SnZn₂Sc₂ [Cmmm, no. 65] by HSE06 → density of states N(E) averaged over approximately EF ± 0.2 eV 0.639 states/eV per atom, arithmetic mean of the Voigt and Reuss shear moduli 44.97 GPa, polycrystalline Young's modulus (Hill) 113.3 GPa, VRH Poisson's ratio 0.260, longitudinal wave velocity of the polycrystalline aggregate 4.889 km s⁻¹, shear sound speed (polycrystalline) 2.784 km s⁻¹
SnIrSe₄ [C2/m, no. 12], +1.6% biaxial strain parallel to (100), zero out-of-plane strain by r2SCAN+D3(BJ) → density of states N(E) averaged over approximately EF ± 0.2 eV 0.649 states/eV per atom, strain energy Es 6.231 meV atom⁻¹, mean in-plane stress σ∥ (positive = tensile) 2.612 GPa
CoHf₄ [I4/m, no. 87], at 6 GPa by LDA → density of states N(E) averaged over approximately EF ± 0.2 eV 1.069 states/eV per atom
Ba2CuO3 [Immm], +1% uniaxial strain along [001] by r²SCAN → density of states N(E) averaged over approximately EF ± 0.2 eV 0.116 states/eV per atom, strain energy Es 0.664 meV atom⁻¹, uniaxial stress (tension positive) 1.207 GPa
Zn₂CuTa [P4/mmm, no. 123] by HISS → density of states N(E) averaged over approximately EF ± 0.2 eV 0.293 states/eV per atom, Fermi-surface average of vF 8.186 10⁵ m/s
NiSrGe₃ [I4mm, no. 107] by r²SCAN → density of states N(E) averaged over approximately EF ± 0.2 eV 0.326 states/eV per atom, ħω_p (directional average) 4.801 eV, Drude plasma frequency for light polarized in the basal plane 5.125 eV, ωp ∥ c 4.076 eV, ⟨ρλ⟩ (orientational average) 15.86 10⁻¹⁶ Ω m², ρ0λ within the basal plane 14.29 10⁻¹⁶ Ω m²
Co₂MgP₂ [I4/mmm, no. 139] by PBEsol → density of states N(E) averaged over approximately EF ± 0.2 eV 0.504 states/eV per atom, arithmetic mean of the Voigt and Reuss shear moduli 75.86 GPa, polycrystalline Young's modulus (Hill) 197.7 GPa, elastic tensor component C11 273.1 GPa, elastic tensor component C12 99.88 GPa, elastic tensor component C13 112.0 GPa
SnMn₃Nb₂ [R3̄m, no. 166] by LDA → density of states N(E) averaged over approximately EF ± 0.2 eV 1.184 states/eV per atom, electron spin polarization in an energy window around EF 58.12 %, largest local spin magnetic moment μ_spin 1.198 μB
Co₃TaTi₄ [P4/mmm, no. 123] by r²SCAN → density of states N(E) averaged over approximately EF ± 0.2 eV 0.979 states/eV per atom
Al₇Ti [P2/m, no. 10] by PBEsol (remark: doubtful) → density of states N(E) averaged over approximately EF ± 0.2 eV 0.513 states/eV per atom
PtMg₂Si [P6₃/mmc, no. 194], cell parameters taken from Mg₂PtAl by PBEsol → density of states N(E) averaged over approximately EF ± 0.2 eV 0.256 states/eV per atom
Mo₂W [P1̄, no. 2] by MVS → density of states N(E) averaged over approximately EF ± 0.2 eV 0.509 states/eV per atom